Calculated properties

An O atom (of a hydroxyl; neighbours Zn at 1.94 Å (which has 4 O), Zn at 2.11 Å (4 O); H at 0.974 Å; 0.97 Å from the defect) at interstitial H (charge -1; as a hydroxyl; nearest metals Zn at 2.4 Å, Ga at 2.6 Å, Zn at 2.6 Å, Ga at 2.6 Å and Zn at 3.0 Å) in amorphous Ga-Zn oxide (Ga:Zn = 1:2) was studied in r²SCAN (remark: not checked against measurements; a learned potential made the glass; metals trap two of the electrons, and in HSE06 such forms are almost never as stable as charge +1; without the cell's charged background, about 0.2 eV higher per unit of positive charge; with the core hole its sign may differ), where its O 1s binding energy shift without final-state effects, relative to the O average in the defect-free film equals -0.32 eV and its ΔEB(O 1s, initial state) with respect to the same site in the defect-free cell equals -0.50 eV.

An O atom (bonded to 1 In and 3 Zn; 2.61 Å from the defect) at interstitial H (charge +1; as a hydroxyl; nearest metals Zn at 2.4 Å, Zn at 2.4 Å, Zn at 2.5 Å, In at 2.8 Å and Ga at 2.8 Å) in amorphous InGaZnO_x (In/Ga/Zn molar ratio 1/3/6) was studied in r²SCAN (remark: not checked against measurements; a learned potential made the glass; includes a lasting rearrangement of the glass; without the cell's charged background, about 0.2 eV higher per unit of positive charge; with the core hole its sign may differ), where its O 1s binding energy shift without final-state effects, relative to the O average in the defect-free film equals -0.27 eV and its ΔEB(O 1s, initial state) with respect to the same site in the defect-free cell equals -0.20 eV.

Within r²SCAN, an O atom (bonded to 2 Ga and 1 Zn; 2.41 Å from the defect) at interstitial H (charge -1; as a hydroxyl; nearest metals Zn at 2.4 Å, Zn at 2.5 Å, Ga at 2.6 Å, Ga at 2.8 Å and Zn at 3.0 Å) in a-GaZnO (Ga:Zn = 1:1) (remark: not checked against measurements; a learned potential made the glass; metals trap two of the electrons; includes a lasting rearrangement of the glass; without the cell's charged background, about 0.2 eV higher per unit of positive charge; with the core hole its sign may differ) is found to have an O 1s binding energy shift without final-state effects, relative to the O average in the defect-free film of -0.42 eV and a ΔEB(O 1s, initial state) with respect to the same site in the defect-free cell of 0.09 eV.

An O atom (bonded to 2 In, 1 Ga and 1 Zn; to 1 In, 1 Ga and 1 Zn without the defect; 3.73 Å from the defect) at interstitial H (charge -1; as a hydroxyl; nearest metals In at 2.5 Å, Zn at 2.6 Å, In at 2.7 Å, In at 2.7 Å and Zn at 2.8 Å) in amorphous In-Ga-Zn oxide (In:Ga:Zn = 1:2:1) was studied in r²SCAN (remark: not checked against measurements; a learned potential made the glass; it may ionize in a larger cell; metals trap two of the electrons, and in HSE06 such forms are almost never as stable as charge +1; includes a lasting rearrangement of the glass; without the cell's charged background, about 0.2 eV higher per unit of positive charge; with the core hole its sign may differ), where its O 1s binding energy shift without final-state effects, relative to the O average in the defect-free film equals 0.30 eV and its ΔEB(O 1s, initial state) with respect to the same site in the defect-free cell equals 0.46 eV.

An O atom (neighbours Ga at 1.84 Å (which has 4 O), Zn at 1.94 Å (3 O), In at 2.19 Å (5 O), In at 2.50 Å (5 O); H at 2.25 Å; 2.25 Å from the defect) at an O vacancy holding one H (charge -1; as H on metal; the missing O was bonded to 2 In and 1 Zn; nearest metals In at 1.8 Å, In at 1.9 Å, Zn at 2.2 Å, Ga at 3.3 Å and Zn at 3.5 Å) in amorphous InGaZnO₄ generated with a cooling rate of 3 K/ps was studied in r²SCAN (remark: not checked against measurements; a learned potential made the glass; it may ionize in a larger cell; metals trap two of the electrons, and in HSE06 such forms are almost never as stable as charge +1; without the cell's charged background, about 0.2 eV higher per unit of positive charge; with the core hole its sign may differ), where its O 1s binding energy shift without final-state effects, relative to the O average in the defect-free film equals -0.07 eV and its ΔEB(O 1s, initial state) with respect to the same site in the defect-free cell equals -0.50 eV.

Within r²SCAN, an O atom (bonded to 3 Ga; 2.35 Å from the defect) at an O vacancy (charge +2; the missing O was bonded to 2 Ga and 1 Zn; nearest metals Ga at 2.0 Å, Zn at 2.1 Å, Zn at 2.7 Å, Ga at 3.2 Å and Ga at 3.2 Å) in amorphous In-Ga-Zn oxide (In:Ga:Zn = 2:3:1) (remark: not checked against measurements; a learned potential made the glass; includes a lasting rearrangement of the glass; without the cell's charged background, about 0.2 eV higher per unit of positive charge; with the core hole its sign may differ) is found to have an O 1s binding energy shift without final-state effects, relative to the O average in the defect-free film of 1.17 eV and a ΔEB(O 1s, initial state) with respect to the same site in the defect-free cell of 0.43 eV.

An O atom (bonded to 3 Ga; 3.22 Å from the defect) at an O vacancy (charge +2; the missing O was bonded to 1 In and 2 Ga; nearest metals Ga at 2.4 Å, Ga at 2.6 Å, In at 2.6 Å, In at 3.0 Å and Ga at 3.1 Å) in a-InGaO (In:Ga = 1:5) was studied in r²SCAN (remark: not checked against measurements; a learned potential made the glass; includes a lasting rearrangement of the glass; without the cell's charged background, about 0.2 eV higher per unit of positive charge; with the core hole its sign may differ), where its O 1s binding energy shift without final-state effects, relative to the O average in the defect-free film equals 0.31 eV and its ΔEB(O 1s, initial state) with respect to the same site in the defect-free cell equals 0.27 eV.

An O atom (bonded to 4 Zn; 2.99 Å from the defect) at an O vacancy holding one H (charge -1; as H on metal; the missing O was bonded to 1 In and 3 Zn; nearest metals Zn at 1.8 Å, Zn at 2.0 Å, Zn at 2.2 Å, In at 2.7 Å and Zn at 3.0 Å) in amorphous In-Zn oxide (In:Zn = 1:5) was studied in r²SCAN (remark: not checked against measurements; a learned potential made the glass; it may ionize in a larger cell; metals trap two of the electrons, and in HSE06 such forms are almost never as stable as charge +1; includes a lasting rearrangement of the glass; without the cell's charged background, about 0.2 eV higher per unit of positive charge; with the core hole its sign may differ), where its O 1s binding energy shift without final-state effects, relative to the O average in the defect-free film equals 0.44 eV and its ΔEB(O 1s, initial state) with respect to the same site in the defect-free cell equals 0.09 eV.

Within r²SCAN, an O atom (bonded to 1 In, 1 Ga and 1 Zn; 2.78 Å from the defect) at an O vacancy with one H 2.1 Å away (charge -1; as H on metal; the missing O was bonded to 2 Ga and 1 Zn; the metals nearest to the vacant site are Ga at 1.4 Å, Ga at 1.4 Å, Zn at 2.1 Å, In at 3.1 Å and Zn at 3.1 Å) in amorphous InGaZnO_x (In/Ga/Zn molar ratio 1/1/2) (remark: not checked against measurements; a learned potential made the glass; metals trap two of the electrons, and in HSE06 such forms are almost never as stable as charge +1; without the cell's charged background, about 0.2 eV higher per unit of positive charge; with the core hole its sign may differ) is found to have an O 1s binding energy shift without final-state effects, relative to the O average in the defect-free film of -0.15 eV and a ΔEB(O 1s, initial state) with respect to the same site in the defect-free cell of 0.04 eV.

Within r²SCAN, an O atom (bonded to 2 In and 1 Ga; 2.39 Å from the defect) at interstitial H (charge -1; as a hydroxyl; nearest metals Ga at 2.4 Å, In at 2.6 Å, Ga at 2.8 Å, In at 3.0 Å and In at 3.1 Å) in a-InGaO (In:Ga = 2:1) (remark: not checked against measurements; a learned potential made the glass; metals trap two of the electrons, and in HSE06 such forms are almost never as stable as charge +1; without the cell's charged background, about 0.2 eV higher per unit of positive charge; with the core hole its sign may differ) is found to have an O 1s binding energy shift without final-state effects, relative to the O average in the defect-free film of -0.50 eV and a ΔEB(O 1s, initial state) with respect to the same site in the defect-free cell of -0.24 eV.

An O atom (bonded to 2 In and 2 Zn; 3.63 Å from the defect) at an O vacancy holding two H (charge +2; as one H on metal and a hydroxyl; the missing O was bonded to 3 In and 1 Zn; nearest metals In at 2.0 Å, Zn at 2.3 Å, In at 2.4 Å, In at 2.8 Å and Zn at 2.8 Å) in amorphous InGaZnO_x (In/Ga/Zn molar ratio 2/1/3) was studied in r²SCAN (remark: not checked against measurements; a learned potential made the glass; without the cell's charged background, about 0.2 eV higher per unit of positive charge; with the core hole its sign may differ), where its O 1s binding energy shift without final-state effects, relative to the O average in the defect-free film equals -0.06 eV and its ΔEB(O 1s, initial state) with respect to the same site in the defect-free cell equals -0.03 eV.

An O atom (bonded to 1 In, 1 Ga and 2 Zn; 3.49 Å from the defect) at an O vacancy (charge 0; the missing O was bonded to 4 Zn; nearest metals Zn at 1.6 Å, Zn at 1.6 Å, Zn at 1.7 Å, Zn at 2.1 Å and Ga at 3.5 Å) in amorphous In-Ga-Zn oxide (In:Ga:Zn = 5:1:6) was studied in r²SCAN (remark: not checked against measurements; a learned potential made the glass; with the core hole its sign may differ), where its O 1s binding energy shift without final-state effects, relative to the O average in the defect-free film equals 0.82 eV and its ΔEB(O 1s, initial state) with respect to the same site in the defect-free cell equals -0.07 eV.